Simulation summary

corundum (Al2O3), C interstitial (C_{i}), ground-state structure at each charge state q by DD-r²SCAN (remark: a doubtful state; the supercell may bias an open shell's anisotropy; not checked against measurements) => dΔE_f/dε for (001) in-plane biaxial strain (positive in tension), q = -1, εF = 0 at the VBM -482 meV/%, lowest slope of formation energy vs. tensile strain among defect orientations, uniaxial stress along [100], charge -1, Fermi level at the valence band maximum -212 meV/%, max ∂E_form/∂ε for [100] uniaxial stress, tension positive, maximum taken over orientations, charge state q = -1, εF = VBM -98 meV/%
bixbyite In2O3, Ga incorporated on the In sublattice paired with Mo incorporated on the In sublattice (GaIn–MoIn), ground-state structure at each charge state q by r2SCAN (remark: the supercell may bias an open shell's anisotropy; not checked against measurements) => minimum dE_f/dε over defect orientations for biaxial tensile strain in the (001) plane, q = +1, EF at the VBM 117 meV/%, largest (most positive) strain derivative of the formation energy among defect orientations, (001) biaxial tension, charge state +1, Fermi level at the valence band maximum 131 meV/%, lowest slope of formation energy vs. tensile strain among defect orientations, uniaxial stress along [110], charge +1, Fermi level at the valence band maximum 31 meV/%, max ∂E_form/∂ε for [110] uniaxial stress, tension positive, maximum taken over orientations, charge state q = +1, εF = VBM 57 meV/%